Computed values

Task: estimate the ωB97M-V//ωB97X-D3(BJ) result for gaseous AsH2(OiPr) (name: isopropoxyarsine).
Answer: O 2p contribution to the hole orbital after ionisation without geometry relaxation 59 %, C 2p contribution to the hole orbital after ionisation without geometry relaxation 16 %, H 1s contribution to the hole orbital after ionisation without geometry relaxation 15 %, As 4p contribution to the hole orbital after ionisation without geometry relaxation 6 % and hole-orbital RMS radius (vertical ionisation) 1.7 Å

Q: What does r2SCAN+rVV10 give for an N dangling bond (backed by two Si) near the interface of Si3N4 on the polar faces of GaN (5.5 Å into the amorphous Si3N4 from interface 1, the Ga face, (0001), of GaN against Si3N4, total charge 0, reaction: N• + H2 → N-H + H) (remark: one path at one site in one model; the released atom ends up bonded, not free; the start is hardly a minimum; not checked against measurements)?
A: The IS energy referenced to the separated reactants, neutral dangling bond and gas-phase H2 is 0.98 eV.

Q: What does HSE06 on r2SCAN geometries give for Si3Ge (P-4m2) with a substitutional Al concentration of 7.5×10²⁰/cm³ (6.25% of Ge lattice sites) (neutral dopants arranged periodically in an ordered alloy, fixed undoped r2SCAN cell, without spin-orbit interaction) (remark: not checked against measurements)?
A: The Fermi velocity relative to that of the undoped band, corrected for supercell zone folding is 1, the spectral weight retained by the unfolded band at E_F is 92 %, the projection of the band onto Al atoms at the Fermi surface is 3.0 % and the Fermi-surface band character from the original atom on the dopant site, before substitution is 2.1 %.

Task: estimate the r2SCAN+rVV10 result for tetrakis(dimethylamido)molybdenum adsorbed on a full inhibitor layer of acetic acid (bound by AcOH → C2H3O2* + ½ H2; 5.6 per nm²) on pristine (100) surface of TiN (in-plane cell area 1.78 nm²) (remark: not checked against measurements; its electronic state is in doubt).
Answer: E_ads of the molecule (negative = bound) -0.53 eV

Task: estimate the DFT (LDA) result for antipolar Pbca-ZrO2 with 6.25% of the host cations replaced by gadolinium and 1.56% of the oxygen sites left vacant to compensate (epitaxially strained to the (001) plane of the polar phase at -2% biaxial strain, in its own lowest-energy orientation, single Zr30Gd2O63 SQS) (remark: not checked against measurements).
Answer: energy relative to the polar o-phase (Pca2_1) film -37.6 meV per formula unit

Q: What does PBE0-D3(BJ) give for the gas-phase reaction Co(SiCl3)(CO)4 → Co(CO)4 + SiCl3 (remark: not checked against measurements)?
A: The DH_298 (bond dissociation enthalpy) is 237.7 kJ mol⁻¹ and the ΔS_rxn at 298 K and 1 bar is 209 J/(mol K).

Q: What does rev-vdW-DF2//r2SCAN+rVV10 give for the reaction [C5H4N]* + MoO2Cl2 → Cl* + [C5H4N]MoO2Cl* at a full inhibitor layer of pyridine (bound by pyridine → C5H4N* + ½ H2; 4.7 per nm²), less one molecule per cell, on bare W(110) (1.48 nm² cell) (remark: not checked against measurements; from a constrained structure, not a true saddle)?
A: The ΔE‡ relative to the separated reactants is -2.20 eV and the activation barrier from the adsorbed state is 0.07 eV.

Q: What does r2SCAN ΔSCF on r2SCAN+rVV10 geometries give for a surface Si atom (bonded to Si and Ti, and to 2 O of the adsorbate; 0.4 Å above the adsorbate-free surface's top heavy atom) beside reacted O2 (split into 2 × O (on Si and Ti)) on bare C54-TiSi2(001) (coverage 0.64 per nm²) (remark: its lab check passed, but had no case like this; the thin slab distorts; the surface is metastable, as it has a lower form; other products may be lower)?
A: The Si 2p3/2 binding energy (referenced to the Fermi level, calibrated to one measured line) is 100.42 eV, the Si 2p3/2 relative binding energy (substrate line set to zero) is 1.44 eV, the Si 2p3/2 CLS in the initial-state approximation, relative to the substrate peak is 0.99 eV and the final-state term of ΔE_B(Si 2p3/2) relative to the substrate peak is 0.45 eV.

Q: What does LAK on r2SCAN geometries give for an O atom (neighbours Ga at 1.85 Å (which has 3 O), Zn at 1.97 Å (4 O), Zn at 2.03 Å (4 O), Zn at 2.04 Å (4 O); 2.83 Å from the defect) at an O vacancy (charge +1; the missing O was bonded to 1 Ga and 2 Zn; nearest metals Ga at 1.7 Å, Zn at 1.9 Å, Zn at 2.0 Å, Ga at 3.1 Å and Zn at 3.2 Å) in non-crystalline Ga-Zn oxide of metal composition Ga:Zn = 1:5 (remark: not checked against measurements; a learned potential made the glass; this form is never the stable one in HSE06)?
A: The isotropic hyperfine interaction constant of the ¹⁷O nucleus is -41.3 MHz, the smallest-magnitude ¹⁷O A-tensor principal component is -31.5 MHz, the ¹⁷O hyperfine principal value (intermediate in magnitude) is -31.7 MHz and the ¹⁷O hyperfine tensor eigenvalue of greatest magnitude is -60.6 MHz.

Q: What does CCSD(T)//ωB97X-D3(BJ) give for the gas-phase dissociative electron attachment e⁻ + SnMe(OH)3 → Sn(OH)3 + CH3⁻ (remark: not checked against measurements)?
A: The thermodynamic threshold energy at 0 K is 2.94 eV.

Task: estimate the scalar-relativistic r2SCAN result for an isolated neutral Xe–Hg atom pair (lowest state found, referenced to the free atoms) (remark: not checked against measurements).
Answer: pair potential V(r) at r = 2.6 Å 1.369 eV, pair potential V(r) at r = 2.8 Å 0.737 eV, pair potential V(r) at r = 3 Å 0.381 eV, pair potential V(r) at r = 3.25 Å 0.150 eV, pair potential V(r) at r = 3.5 Å 0.045 eV and pair potential V(r) at r = 3.75 Å 0.001 eV

Task: estimate the rev-vdW-DF2 result for the elementary step MoF6* + Al* → MoF5* + AlF* on Mo(111) (remark: this method puts whole depositions too far uphill).
Answer: reaction energy with each species adsorbed separately -2.54 eV

Q: What does r2SCAN+rVV10 give for anatase TiO2 (110) (bulk I41/amd, free-standing slab, 13 cation layers) (clean surface) (remark: not checked against measurements)?
A: The effective coordination number in cation layer 1 from the surface, averaged over both faces is 4.0, the effective coordination number in cation layer 2 from the surface, averaged over both faces is 5.45, the effective coordination number in cation layer 3 from the surface, averaged over both faces is 5.9, the effective coordination number in cation layer 4 from the surface, averaged over both faces is 5.9, the effective coordination number in cation layer 5 from the surface, averaged over both faces is 5.9 and the effective coordination number in cation layer 6 from the surface, averaged over both faces is 6.0.

Q: What does r2SCAN+rVV10 give for polar orthorhombic (Pca21) ZrO2 with La on 6.25% of the cation sites and compensating vacancies on 1.56% of the O sites ((001) layer biaxially strained by +3%, one Zr30La2O63 quasirandom cell, no configurational averaging)?
A: The mean Bader charge on La atoms is 2.15 e, the mean Bader charge on Zr atoms is 2.68 e and the mean Bader charge on O atoms is -1.35 e.

Q: What does rev-vdW-DF2 with HSE06 band edges give for C on B's site in Al7BN8 (Cm) (an ordered alloy, with the pure elements as reservoirs) (remark: not checked against measurements)?
A: The formation energy for E_F in the middle of the band gap is 4.36 eV and the most stable charge state with the Fermi level at midgap is 1 e.

Task: estimate the DFT (r2SCAN) result for a Ga atom (bonded to 5 O; 3.53 Å from the defect) at interstitial H (charge -1; as a hydroxyl; nearest metals Ga at 2.3 Å, Zn at 2.8 Å, Ga at 3.0 Å, Ga at 3.1 Å and Ga at 3.1 Å) in non-crystalline Ga-Zn oxide of metal composition Ga:Zn = 5:1 (remark: such values missed their lab check; a learned potential made the glass; metals trap two of the electrons, and in HSE06 such forms are almost never as stable as charge +1).
Answer: C_Q (e²qQ/h) of ⁷¹Ga 14.4 MHz and quadrupolar asymmetry 0.71

Q: What does r2SCAN+rVV10 give for F/NiAl(110) with 17.3 F atoms nm⁻² adsorbed on the originally clean surface (0.92 nm² slab cell) (remark: a rebuilt layer, which a real surface needn't reach)?
A: The back bonds broken per computational cell is 38.

Q: What does HSE06 on r2SCAN+rVV10 geometries give for monoclinic (P21/c) ZrO2 with La on 3.12% of the cation sites, Ga on 3.12% of the cation sites and compensating vacancies on 1.56% of the O sites (stress-free, one quasi-random Zr30LaGaO63 cell) (remark: not checked against measurements)?
A: The relative energy (polar Pca2_1 phase = 0) is -47.2 meV per formula unit.

Q: What does LAK on r2SCAN geometries give for an O atom (bonded to 2 In and 2 Zn at 1.89 to 2.15 Å) in non-crystalline In-Zn oxide of metal composition In:Zn = 1:1 (non-defective cell, melt-quench realization 4) (remark: such values missed their lab check; a learned potential made the glass)?
A: The oxygen-17 quadrupolar coupling C_Q is 1.41 MHz.

Task: estimate the hybrid DFT (HSE06) result for hydrogen interstitial close to the amorphous ZrO2/amorphous Al2O3 interface (distance to interface 1 = 2.7 Å, in a-Al2O3, CN(O) = 1 at q = +1, CN(Al) = 1 at q = -1) (remark: one site in one model; shallow levels aren't counted).
Answer: stable charge state at the a-ZrO2 VBM 1 e and equilibrium defect charge in the n-type limit, E_F = E_C of amorphous ZrO2 -1 e

Task: estimate the DLPNO-CCSD(T)/CBS//B3LYP-D4 plus ωB97M-V/SMD solvation result for aqueous Si-O scission with HF2⁻ as the etching species (Si(OH)F2-OSiH3 cluster for SiO2) (3 extra explicit H2O, [etchant] = 1 M, associative pathway) (remark: this method missed its lab check; in ωB97M-V/SMD it lies below a neighboring minimum, so is no barrier from that side).
Answer: Gibbs energy ΔG of transition state 3 (hydrogen transfer step) with respect to infinitely separated reactants at 25 °C 13.9 kJ mol⁻¹

Q: What does PBEsol + non-self-consistent spin-orbit coupling on rescaled r2SCAN geometries give for a freestanding 0.78 nm (001) film of tetragonal MoSi2 (I4/mmm) (slab of 6 atomic planes cleaved to leave Si 1.29 Å above the underlying Mo plane on each face, conduction along [010] at 300 K) (remark: not checked against measurements; very sensitive to the Fermi level)?
A: The ballistic conductance per unit width is 3.79 G₀/nm, the ballistic conductance normalised to cross-sectional area is 0.377 ×10¹⁵ S/m², the (G_bal/A)/(G_bal/A)_bulk is 3.22 and the σ/σ_bulk (same constant τ) is 2.34.

Q: What does ωB97M-V//r2SCAN+rVV10 give for the reaction N-H* + Mo(NtBu)2(NMe2)2 → N-Mo(NtBu)2(NMe2)* + HNMe2 (Mo(NtBu)2(NMe2)2 = bis(tert-butylimido)bis(dimethylamido)molybdenum) at a full inhibitor layer of acetic acid (bound by AcOH + NH2* → C2H3O2* + NH3; 4.3 per nm²), less one molecule per cell, on amorphous Si3N4 with 4.3 NH2 and 4.3 NH per 100 Å² of surface (in-plane cell area 1.16 nm²) (remark: not checked against measurements; an unconfirmed saddle; its edge-sharing tetrahedra may be unusually reactive; one patch of a glass that a learned potential made; the slab has a lower form)?
A: The ΔE‡ relative to the separated reactants is 0.30 eV, the activation barrier from the adsorbed state is 1.41 eV and the transition-state energy difference between the inhibited and uninhibited surfaces (inhibited − uninhibited, each at its best site) is 0.72 eV.

Q: What does HSE06 band edges on the r2SCAN+rVV10 line-up give for a wurtzite-phase Al0.67Sc0.33N(0001) layer between two aluminum (111) contacts held at the same potential (8 cation planes thick, ordered alloy with zigzag chains of the rarer cation, fcc Al strained to fit the film, abrupt single-domain model, with 1 N added for each outermost cation at its top interface, polarized toward the top interface) (remark: this method missed its lab check; an electrode reconstructed; a band edge is near the Fermi level in r2SCAN+rVV10, so carriers may spill into the film)?
A: The Φ_n (P pointing away from the interface) is 1.05 eV, the electron Schottky barrier height with polarization pointing toward the interface is 0.38 eV, the depth of the valence-band maximum below the electrode Fermi level (P away from the interface) is 3.03 eV and the φ_Bp at the interface where P points from the film into the electrode is 3.70 eV.

Q: What does CCSD(T)//ωB97X-D3(BJ) give for gaseous PbH4 (name: lead tetrahydride) (remark: not checked against measurements; the ion is at best metastable)?
A: The electron affinity E(optimized neutral) − E(optimized anion) is -0.09 eV and the negative-ion vertical detachment energy is 1.24 eV.

Q: What does a collision-limit estimate on ωB97M(2)//PBE0-D3(BJ) give for the gas-phase reaction MgCl(NEtMe) → MgCl + NEtMe (remark: not checked against measurements)?
A: The log10 of the upper-bound first-order rate constant (s⁻¹) in the high-pressure limit at 200 °C is -12.5, the log10 of the upper-bound first-order rate constant (s⁻¹) in the high-pressure limit at 300 °C is -7.1 and the log10 of the upper-bound first-order rate constant (s⁻¹) in the high-pressure limit at 400 °C is -3.3.

Task: estimate the LC-ωPBE-D3(BJ)/SMD//B3LYP-D4 result for aqueous Ge–Ge bond scission in the Ge model cluster Ge(GeH3)(OH)2–GeH3 by HCl (3 extra explicit H2O, [preassociated etchant] = 1 M, direct route, no adduct) (remark: this method missed its lab check; the change with temperature is unreliable; ωB97M-V's barriers for Ge and SiGe are far above those from measured etch rates).
Answer: common logarithm of the transition-state theory (TST) rate per bond per second with 1 molar pre-associated etchant at 80 °C -9.6

Q: What does r2SCAN+SOC + Boltzmann transport with a constant relaxation time give for orthorhombic LaNiSi2 (Cmcm) (after r2SCAN structural relaxation, unit cell with c < a < b) (remark: the same calculation in r2SCAN missed its lab check on Hall coefficients for a constant mean free path; so anisotropic that a polycrystal's value can lie far from the mean)?
A: The ordinary low-field Hall coefficient R_H for B ∥ a at 295 K (negative for electrons) is 3.20 ×10⁻¹⁰ m³/C, the ordinary R_H at 295 K (H ∥ b, low-field limit, negative if electron-like) is 0.317 ×10⁻¹⁰ m³/C, the normal Hall coefficient at 295 K in a weak magnetic field parallel to c (negative for n-type conduction) is 3.21 ×10⁻¹⁰ m³/C and the ordinary ⟨R_H⟩ (295 K, B → 0, orientation average) is 2.24 ×10⁻¹⁰ m³/C.

Task: estimate the PBEsol ΔSCF on r2SCAN+rVV10 geometries result for a C atom (in C8H20HfN2; bonded to 2 H, N and C; one of 4 alike) of the adsorbed product of the step O-H* + O-Hf(NEt2)3* → (O)2Hf(NEt2)2* + HNEt2 (earlier: Hf(NEt2)4 binds at O-H and loses NEt2 as HNEt2) on hydroxylated (-111) surface of monoclinic HfO2 with 2.3 terminal and 2.3 bridging OH groups per nm² (0.76 nm⁻² coverage) (remark: not checked against measurements; the product may have lower forms).
Answer: core-level C 1s binding-energy shift (relative to C bonded to 2 H, N and C in gaseous Hf(NEt2)4) -0.52 eV

Task: estimate the harmonic transition-state theory on r2SCAN+rVV10//rev-vdW-DF2 result for the reaction CH2CH* → CH2C* + H* on Ru(0001) (remark: the same calculation in rev-vdW-DF2 missed its lab check on barriers).
Answer: log10 of the forward rate coefficient in s⁻¹ at 200 °C 12.8, log10 of the forward rate coefficient in s⁻¹ at 300 °C 12.9, log10 of the forward rate coefficient in s⁻¹ at 400 °C 13.0 and common logarithm of the rate constant of the back reaction in s⁻¹ per site, at 300 °C and unit coverages 7.3

Task: estimate the DFT (r2SCAN) result for an In atom (bonded to 5 O; 3.90 Å from the defect) at interstitial H (charge -1; as H on metal; nearest metals Zn at 1.6 Å, Zn at 1.8 Å, In at 2.7 Å, Zn at 3.2 Å and Zn at 3.6 Å) in melt-quenched amorphous InGaZnO4 (quench rate 270 K/ps) (remark: not checked against measurements; a learned potential made the glass; the structure isn't a minimum in HSE06; usually not the lowest form at this charge; without the cell's charged background, about 0.2 eV higher per unit of positive charge; with the core hole its sign may differ).
Answer: initial-state chemical shift of the In 1s binding energy from its mean in the defect-free film -0.26 eV and initial-state In 1s core-level shift (CLS) from the same atom's binding energy in the pristine structure -0.37 eV

Q: What does DD-PBE0 give for interstitial H in amorphous In-Ga-Zn oxide (In:Ga:Zn = 1:3:2) (168-atom sample no. 7, Fermi level at the conduction band minimum, against ½H2) (remark: a learned potential made the glass; the activation energy is too high, to judge by measurements)?
A: The sum of the lowest formation energy and the long-range migration barrier, charge +1 is 1.17 eV.